DFT results

Mo2C (space group Pbcn), Cl_i diffusion, in the fastest direction, along [001], under 1 bar of Cl2, as if the solution stayed dilute and no compound formed by PBEsol + harmonic transition-state theory on rescaled r²SCAN geometries and vibrations (remark: not checked against measurements; the lowest interstitial has a host atom off its site, which may take a high barrier to reach; in the undisturbed crystal it would dissolve less, bind to vacancies more strongly and perhaps move faster; the small cell strains the saddle, raising its energy; one saddle of the network is mostly a move of host atoms, with an assumed prefactor; reaching this path from the most stable site may cost more) -> log10 of the permeability in atoms/(m s) (100 °C) -56.8, log10 of the permeability in atoms/(m s) (400 °C) -24.0, log10 of the permeability in atoms/(m s) (800 °C) -8.7
Ti5Si3 (space group P63/mcm), Cl_i diffusion, in the fastest direction, along [001], under 1 bar each of HCl and H2, as if the solution stayed dilute and no compound formed by RPBE + harmonic transition-state theory on rescaled r²SCAN geometries and vibrations (remark: not checked against measurements; one saddle of the network is mostly a move of host atoms, with an assumed prefactor) -> log10 of the permeability in atoms/(m s) (100 °C) -17.5, log10 of the permeability in atoms/(m s) (400 °C) -2.5, log10 of the permeability in atoms/(m s) (800 °C) 4.6
RuSi (space group Pm-3m), He_i diffusion, under 1 bar of He, as if the solution stayed dilute and no compound formed by r²SCAN+rVV10 + harmonic transition-state theory on rescaled r²SCAN geometries and vibrations (remark: not checked against measurements; the barrier differs much at the rougher settings that chose the path) -> log10 of the permeability in atoms/(m s) (100 °C) -75.4, log10 of the permeability in atoms/(m s) (400 °C) -34.4, log10 of the permeability in atoms/(m s) (800 °C) -15.4
Al (space group Fm-3m), Br migration by the interstitial mechanism, under 1 bar each of HBr and H2, as if the solution stayed dilute and no compound formed by PBEsol + harmonic transition-state theory on rescaled r²SCAN geometries and vibrations (remark: not checked against measurements; the small cell strains the interstitial, raising its energy; the small cell strains the saddle, raising its energy; the barrier differs much at the rougher settings that chose the path) -> log10 of the permeability in atoms/(m s) (100 °C) -47.1, log10 of the permeability in atoms/(m s) (400 °C) -18.3, log10 of the permeability in atoms/(m s) (800 °C) -4.8
ZrSi2 (space group Cmcm), F_i diffusion, in the fastest direction, along [100], under 1 bar of F2, as if the solution stayed dilute and no compound formed by PBEsol + harmonic transition-state theory on rescaled r²SCAN geometries and vibrations (remark: not checked against measurements) -> log10 of the permeability in atoms/(m s) (800 °C) 18.4
CoAl (space group Pm-3m), P migration by the interstitial mechanism, under 1 bar each of PH3 and H2, as if the solution stayed dilute and no compound formed by r²SCAN + harmonic transition-state theory (remark: not checked against measurements; run without spin, though r2SCAN would give the crystal moments; the small cell strains the interstitial, raising its energy; the small cell strains the saddle, raising its energy) -> log10 of the permeability in atoms/(m s) (100 °C) -64.5, log10 of the permeability in atoms/(m s) (400 °C) -25.6, log10 of the permeability in atoms/(m s) (800 °C) -7.4
TiC (space group Fm-3m), S_i diffusion, at rest S takes a site of C and pushes that atom out, under 1 bar of S2, as if the solution stayed dilute and no compound formed by PBEsol + harmonic transition-state theory on rescaled r²SCAN geometries and vibrations (remark: not checked against measurements; the lowest interstitial has a host atom off its site, which may take a high barrier to reach; in the undisturbed crystal it would dissolve less, bind to vacancies much more strongly and perhaps move faster; a lower path may have been missed; reaching this path from the most stable site may cost more) -> log10 of the permeability in atoms/(m s) (100 °C) -86.4, log10 of the permeability in atoms/(m s) (400 °C) -40.1, log10 of the permeability in atoms/(m s) (800 °C) -18.6
Mo3Si (space group Pm-3n), S_i diffusion, under 1 bar each of H2S and H2, as if the solution stayed dilute and no compound formed by RPBE + harmonic transition-state theory on rescaled r²SCAN geometries and vibrations (remark: not checked against measurements) -> log10 of the permeability in atoms/(m s) (100 °C) -61.7, log10 of the permeability in atoms/(m s) (400 °C) -25.2, log10 of the permeability in atoms/(m s) (800 °C) -8.1
IrSi (space group Pnma), I_i diffusion, at rest I takes a site of Si and pushes that atom out, in the fastest direction, along [001], under 1 bar each of HI and H2, as if the solution stayed dilute and no compound formed by PBEsol + harmonic transition-state theory on rescaled r²SCAN geometries and vibrations (remark: not checked against measurements; the lowest interstitial has a host atom off its site, which may take a high barrier to reach; the small cell strains the interstitial, raising its energy; the small cell strains the saddle, raising its energy; one saddle of the network is mostly a move of host atoms, with an assumed prefactor; a lower path may have been missed; reaching this path from the most stable site may cost more) -> log10 of the permeability in atoms/(m s) (100 °C) -96.3, log10 of the permeability in atoms/(m s) (400 °C) -46.0, log10 of the permeability in atoms/(m s) (800 °C) -22.6
Pd (space group Fm-3m), Ar_i diffusion, at rest Ar takes a site of Pd and pushes that atom out, under 1 bar of Ar, as if the solution stayed dilute and no compound formed by RPBE + harmonic transition-state theory on rescaled r²SCAN geometries and vibrations (remark: not checked against measurements; run without spin, though r2SCAN would give the crystal moments; the small cell strains the interstitial, raising its energy; the small cell strains the saddle, raising its energy; a lower path may have been missed; reaching this path from the most stable site may cost more) -> log10 of the permeability in atoms/(m s) (100 °C) -100.0, log10 of the permeability in atoms/(m s) (400 °C) -48.3, log10 of the permeability in atoms/(m s) (800 °C) -24.3
MoN (space group Pnma), Br_i diffusion, at rest Br takes a site of N and pushes that atom out, in the fastest direction, along [010], under 1 bar each of HBr and H2, as if the solution stayed dilute and no compound formed by r²SCAN+rVV10 + harmonic transition-state theory on rescaled r²SCAN geometries and vibrations (remark: not checked against measurements; the defect's cell may have distorted, which slightly raises its energy; the small cell strains the interstitial, raising its energy; the small cell strains the saddle, raising its energy; the barrier along one axis is at rougher settings; one hop wasn't confirmed by a DFT saddle, so a barrier may be higher; a lower path may have been missed) -> log10 of the permeability in atoms/(m s) (100 °C) -163.9, log10 of the permeability in atoms/(m s) (400 °C) -83.7, log10 of the permeability in atoms/(m s) (800 °C) -46.4
Ag (space group Fm-3m), Cl migration by the interstitial mechanism, under 1 bar each of HCl and H2, as if the solution stayed dilute and no compound formed by r²SCAN + harmonic transition-state theory (remark: not checked against measurements) -> log10 of the permeability in atoms/(m s) (100 °C) -27.2, log10 of the permeability in atoms/(m s) (400 °C) -7.3, log10 of the permeability in atoms/(m s) (800 °C) 2.0
CoSi2 (space group Fm-3m), O migration by the interstitial mechanism, under 1 bar each of H2O and H2, as if the solution stayed dilute and no compound formed by RPBE + harmonic transition-state theory on rescaled r²SCAN geometries and vibrations (remark: not checked against measurements; one saddle of the network is mostly a move of host atoms, with an assumed prefactor; one hop wasn't confirmed by a DFT saddle, so a barrier may be higher) -> log10 of the permeability in atoms/(m s) (100 °C) -14.0, log10 of the permeability in atoms/(m s) (400 °C) 1.6, log10 of the permeability in atoms/(m s) (800 °C) 9.0
RuTi (space group Pm-3m), O_i diffusion, under 1 bar of O2, as if the solution stayed dilute and no compound formed by PBEsol + harmonic transition-state theory on rescaled r²SCAN geometries and vibrations (remark: not checked against measurements; beyond the dilute limit, so only a formal value) -> log10 of the permeability in atoms/(m s) (100 °C) 14.3, log10 of the permeability in atoms/(m s) (400 °C) 16.1, log10 of the permeability in atoms/(m s) (800 °C) 17.0
TaN (space group P-6m2), Cl_i diffusion, at rest Cl takes a site of N and pushes that atom out, in the fastest direction, along [001], under 1 bar each of HCl and H2, as if the solution stayed dilute and no compound formed by RPBE + harmonic transition-state theory on rescaled r²SCAN geometries and vibrations (remark: not checked against measurements; the small cell strains the interstitial, raising its energy; the small cell strains the saddle, raising its energy; a lower path may have been missed; reaching this path from the most stable site may cost more) -> log10 of the permeability in atoms/(m s) (100 °C) -167.6, log10 of the permeability in atoms/(m s) (400 °C) -85.4, log10 of the permeability in atoms/(m s) (800 °C) -47.1
TiSi2 (space group Cmcm), Br migration by the interstitial mechanism, at rest Br takes a site of Si and pushes that atom out, in the fastest direction, along [001], under 1 bar of Br2, as if the solution stayed dilute and no compound formed by PBEsol + harmonic transition-state theory on rescaled r²SCAN geometries and vibrations (remark: not checked against measurements; the lowest interstitial has a host atom off its site, which may take a high barrier to reach; the small cell strains the saddle, raising its energy; one hop wasn't confirmed by a DFT saddle, so a barrier may be higher; a lower path may have been missed; reaching this path from the most stable site may cost more) -> log10 of the permeability in atoms/(m s) (100 °C) -99.2, log10 of the permeability in atoms/(m s) (400 °C) -47.1, log10 of the permeability in atoms/(m s) (800 °C) -22.9
Ti2N (space group P42/mnm), Br_i diffusion, in the fastest direction, along [001], under 1 bar of Br2, as if the solution stayed dilute and no compound formed by PBEsol + harmonic transition-state theory on rescaled r²SCAN geometries and vibrations (remark: not checked against measurements; the small cell strains the saddle, raising its energy; one saddle of the network is mostly a move of host atoms, with an assumed prefactor; rough, as the barrier is comparable to kT) -> log10 of the permeability in atoms/(m s) (100 °C) -32.7, log10 of the permeability in atoms/(m s) (400 °C) -10.7, log10 of the permeability in atoms/(m s) (800 °C) -0.4
HfB2 (space group P6/mmm), O migration by the interstitial mechanism, in the fastest direction, along [001], under 1 bar of O2, as if the solution stayed dilute and no compound formed by r²SCAN + harmonic transition-state theory (remark: not checked against measurements) -> log10 of the permeability in atoms/(m s) (100 °C) -21.6, log10 of the permeability in atoms/(m s) (400 °C) -3.9, log10 of the permeability in atoms/(m s) (800 °C) 4.3
NbSi2 (space group P6222), P migration by the interstitial mechanism, on the way P takes a site of Si and pushes that atom out, in the fastest direction, along [001], under 1 bar of P2, as if the solution stayed dilute and no compound formed by RPBE + harmonic transition-state theory on rescaled r²SCAN geometries and vibrations (remark: not checked against measurements; one saddle of the network is mostly a move of host atoms, with an assumed prefactor) -> log10 of the permeability in atoms/(m s) (100 °C) -24.2, log10 of the permeability in atoms/(m s) (400 °C) -5.9, log10 of the permeability in atoms/(m s) (800 °C) 2.7
RhSi (space group Pnma), P_i diffusion, at rest P takes a site of Si and pushes that atom out, in the fastest direction, along [010], under 1 bar of P2, as if the solution stayed dilute and no compound formed by r²SCAN + harmonic transition-state theory (remark: not checked against measurements; the lowest interstitial has a host atom off its site, which may take a high barrier to reach; in the undisturbed crystal it would dissolve less, bind to vacancies more strongly and perhaps move faster; one saddle of the network is mostly a move of host atoms, with an assumed prefactor; one hop wasn't confirmed by a DFT saddle, so a barrier may be higher; reaching this path from the most stable site may cost more) -> log10 of the permeability in atoms/(m s) (100 °C) -18.2, log10 of the permeability in atoms/(m s) (400 °C) -2.6, log10 of the permeability in atoms/(m s) (800 °C) 4.7
Ta (space group Im-3m), Br_i diffusion, under 1 bar each of HBr and H2, as if the solution stayed dilute and no compound formed by r²SCAN + harmonic transition-state theory (remark: not checked against measurements) -> log10 of the permeability in atoms/(m s) (100 °C) -51.0, log10 of the permeability in atoms/(m s) (400 °C) -20.8, log10 of the permeability in atoms/(m s) (800 °C) -6.8
VSi2 (space group P6222), O_i diffusion, in the fastest direction, within the (001) plane, under 1 bar each of H2O and H2, as if the solution stayed dilute and no compound formed by PBEsol + harmonic transition-state theory on rescaled r²SCAN geometries and vibrations (remark: not checked against measurements; a lower path may have been missed) -> log10 of the permeability in atoms/(m s) (100 °C) -19.2, log10 of the permeability in atoms/(m s) (400 °C) -1.9, log10 of the permeability in atoms/(m s) (800 °C) 6.3
Mo3Al (space group Pm-3n), C_i diffusion, under 1 bar each of CH4 and H2, as if the solution stayed dilute and no compound formed by RPBE + harmonic transition-state theory on rescaled r²SCAN geometries and vibrations (remark: not checked against measurements) -> log10 of the permeability in atoms/(m s) (100 °C) -26.7, log10 of the permeability in atoms/(m s) (400 °C) -2.4, log10 of the permeability in atoms/(m s) (800 °C) 9.2
NiAl (space group Pm-3m), I_i diffusion, at rest I takes a site of Al and pushes that atom out, under 1 bar each of HI and H2, as if the solution stayed dilute and no compound formed by RPBE + harmonic transition-state theory on rescaled r²SCAN geometries and vibrations (remark: not checked against measurements; the lowest interstitial has a host atom off its site, which may take a high barrier to reach; the small cell strains the interstitial, raising its energy; the small cell strains the saddle, raising its energy; one saddle of the network is mostly a move of host atoms, with an assumed prefactor; reaching this path from the most stable site may cost more) -> log10 of the permeability in atoms/(m s) (100 °C) -114.6, log10 of the permeability in atoms/(m s) (400 °C) -55.8, log10 of the permeability in atoms/(m s) (800 °C) -28.6
WN (space group Pm-3m), O migration by the interstitial mechanism, at rest O takes a site of N and pushes that atom out, under 1 bar of O2, as if the solution stayed dilute and no compound formed by PBEsol + harmonic transition-state theory on rescaled r²SCAN geometries and vibrations (remark: not checked against measurements; the lowest interstitial has a host atom off its site, which may take a high barrier to reach; in the undisturbed crystal it would dissolve less, bind to vacancies much more strongly and perhaps move faster; one hop wasn't confirmed by a DFT saddle, so a barrier may be higher; a lower path may have been missed; reaching this path from the most stable site may cost more; beyond the dilute limit, so only a formal value) -> log10 of the permeability in atoms/(m s) (100 °C) -31.4, log10 of the permeability in atoms/(m s) (400 °C) -9.5, log10 of the permeability in atoms/(m s) (800 °C) 0.7
Zr (space group P63/mmc), F migration by the interstitial mechanism, in the fastest direction, nearly isotropic, under 1 bar of F2, as if the solution stayed dilute and no compound formed by r²SCAN+rVV10 + harmonic transition-state theory on rescaled r²SCAN geometries and vibrations (remark: not checked against measurements; beyond the dilute limit, so only a formal value) -> log10 of the permeability in atoms/(m s) (100 °C) 57.9, log10 of the permeability in atoms/(m s) (400 °C) 40.2, log10 of the permeability in atoms/(m s) (800 °C) 32.1
V2AlC (space group P63/mmc), O migration by the interstitial mechanism, in the fastest direction, within the (001) plane, under 1 bar each of H2O and H2, as if the solution stayed dilute and no compound formed by r²SCAN+rVV10 + harmonic transition-state theory on rescaled r²SCAN geometries and vibrations (remark: not checked against measurements; one saddle of the network is mostly a move of host atoms, with an assumed prefactor; beyond the dilute limit, so only a formal value) -> log10 of the permeability in atoms/(m s) (100 °C) 6.3, log10 of the permeability in atoms/(m s) (400 °C) 12.5, log10 of the permeability in atoms/(m s) (800 °C) 15.5
Co (space group P63/mmc), F_i diffusion, ferromagnetic, under 1 bar each of HF and H2, as if the solution stayed dilute and no compound formed by r²SCAN + harmonic transition-state theory on rescaled RPBE geometries and vibrations (remark: not checked against measurements; this functional tends to overestimate metals' moments) -> log10 of the permeability in atoms/(m s) (100 °C) -38.1, log10 of the permeability in atoms/(m s) (400 °C) -13.2, log10 of the permeability in atoms/(m s) (800 °C) -1.5
Ni2Si (space group Pnma), Br_i diffusion, at rest Br takes a site of Si and pushes that atom out, in the fastest direction, along [001], under 1 bar of Br2, as if the solution stayed dilute and no compound formed by r²SCAN+rVV10 + harmonic transition-state theory on rescaled r²SCAN geometries and vibrations (remark: not checked against measurements; the whole cell distorts with the interstitial, so it may depend much on the cell's size; the small cell strains the interstitial, raising its energy; the small cell strains the saddle, raising its energy; the whole cell distorts at a saddle, so it may depend much on the cell's size; one saddle of the network is mostly a move of host atoms, with an assumed prefactor; an unconverged hop may be higher; a lower path may have been missed) -> log10 of the permeability in atoms/(m s) (100 °C) -96.8, log10 of the permeability in atoms/(m s) (400 °C) -45.9, log10 of the permeability in atoms/(m s) (800 °C) -22.3
Ti2AlN (space group P63/mmc), O_i diffusion, in the fastest direction, within the (001) plane, under 1 bar of O2, as if the solution stayed dilute and no compound formed by PBEsol + harmonic transition-state theory on rescaled r²SCAN geometries and vibrations (remark: not checked against measurements; one saddle of the network is mostly a move of host atoms, with an assumed prefactor; beyond the dilute limit, so only a formal value) -> log10 of the permeability in atoms/(m s) (100 °C) 44.5, log10 of the permeability in atoms/(m s) (400 °C) 32.6, log10 of the permeability in atoms/(m s) (800 °C) 27.2
Fe (space group Im-3m), B migration by the interstitial mechanism, ferromagnetic, under 1 bar each of B2H6 and H2, as if the solution stayed dilute and no compound formed by RPBE + harmonic transition-state theory (remark: this method missed its lab check on diffusivities; beyond the dilute limit, so only a formal value) -> log10 of the permeability in atoms/(m s) (400 °C) 17.6, log10 of the permeability in atoms/(m s) (800 °C) 21.5
Ni3Si (space group Pm-3m), I migration by the interstitial mechanism, at rest I takes a site of Si and pushes that atom out, under 1 bar of I2, as if the solution stayed dilute and no compound formed by RPBE + harmonic transition-state theory on rescaled r²SCAN geometries and vibrations (remark: not checked against measurements; the lowest interstitial has a host atom off its site, which may take a high barrier to reach; the whole cell distorts with the interstitial, so it may depend much on the cell's size; the small cell strains the interstitial, raising its energy; the small cell strains the saddle, raising its energy; one saddle of the network is mostly a move of host atoms, with an assumed prefactor; a lower path may have been missed; reaching this path from the most stable site may cost more) -> log10 of the permeability in atoms/(m s) (100 °C) -104.4, log10 of the permeability in atoms/(m s) (400 °C) -50.2, log10 of the permeability in atoms/(m s) (800 °C) -24.9